Simulation summary

Fe7Co5PtNi (P4mm), at 5 GPa / r2SCAN / volumetric change -2.389 %
orthorhombic Ta4Pd3Pt (Fmm2) / r2SCAN / N(E) within ~0.2 eV of E_F 0.910 states/eV per atom
Sc4BSb2 (I4/mmm) / optB88-vdW / volume 22.0 Å^3/atom
rhombohedral W2GaC (R3m) / PBEsol / minimum optical phonon frequency ω_min at the Γ point (imaginary modes negative) 99.06 1/cm
monoclinic Ta2NbSe4 (Pm), using the Ta2NbTe4 cell parameters / r2SCAN / N(E) within ~0.4 eV of E_F 0.576 states/eV per atom
rhombohedral CeIr3 (R-3m), +1.6% axial strain along [11-20] at fixed cross-section / r2SCAN / N(E) within ~0.4 eV of E_F 1.462 states/eV per atom / energy difference ΔE with respect to the unstrained lattice 4.576 meV per atom / stress along the uniaxial loading direction (positive for tension) 5.369 GPa
BaPbHgO2Cl2 (Cm), on the lattice of BaPbHgO2Br2 / r2SCAN / Debye temperature from elastic constants 147.6 K
orthorhombic TiNb3CrN5 (Imm2) / r2SCAN / N(E) within ~0.2 eV of E_F 0.503 states/eV per atom / near-E_F spin polarization 18.46 % / highest spin magnetic moment among all atomic sites 2.839 μ_B
tetragonal Zr4TaGe3 (I4/mcm) / PBEsol / N(E) within ~0.4 eV of E_F 0.661 states/eV per atom
CuPt-ordered Ga2PAs (R3m), at 2 GPa / GFN1-xTB (tight binding) / volume 22.5 Å^3/atom
trigonal NaZr2Cl6 (P-31m) / LDA / N(E) within ~0.2 eV of E_F 0.950 states/eV per atom
Mn3Co5Ni2 (P3m1) / PET-OMat-S (machine-learned potential) / compression modulus 126 GPa
Sr2HfPtO6 (Fm-3m), at 10 GPa / HSE06 / theoretical min. direct gap 3.997 eV / median of the energy distribution of optical transitions 9.589 eV
tetragonal CO2 (carbon dioxide) (P42/mnm), at 4 GPa / r²SCAN+rVV10 (remark: doubtful) / volumetric change -17.45 %
tetragonal Ta4Re (I4/m), at 15 GPa / r2SCAN / lattice parameter along the a axis 7.211 Å / unit-cell parameter c 3.142 Å / theoretical density 18.50 g/cm³ / ⟨d_NN⟩ 2.721 Å / shortest Ta nearest-neighbour distance 2.721 Å / maximum first-shell bond length around tantalum 3.287 Å
SiGe4C3 (I-42m), +1.5% biaxial strain in the (100) plane / vdW-DF / volume 15.6 Å^3/atom
trigonal ordered Cd0.5Hg0.5S0.25Te0.75 (P3m1) / SevenNet-0 (machine-learned potential) / volume 34.2 Å^3/atom
C2H12N12O4 (C2/c), at 4 GPa / LDA / theoretical min. direct gap 1.813 eV
rhombohedral AgCuBr6 (R-3) / LDA / E_form -0.40 eV per atom
cubic Ag7Cd (Fm-3m), using the Ag7In cell parameters / PBEsol / theoretical bandgap 0.00 eV
cubic perovskite sodium metatantalate / HSE06 (remark: doubtful) / CBM effective mass 0.41 m_0
rhombohedral CaLaIr3Rh (R-3m) / r2SCAN / theoretical density 12.86 g/cm³ / ⟨d_NN⟩ 2.837 Å / lattice parameter along the a axis 5.369 Å / unit-cell parameter c 26.65 Å / mean bond length between the La site and its 16 nearest neighbours 3.203 Å
MoCo3Si4 (R3), -1.5% biaxial strain in the (10-10) plane / r2SCAN / volume 11.6 Å^3/atom
rhombohedral Ti7Cr6 (R-3m) / rVV10 / N(E) within ~0.4 eV of E_F 1.224 states/eV per atom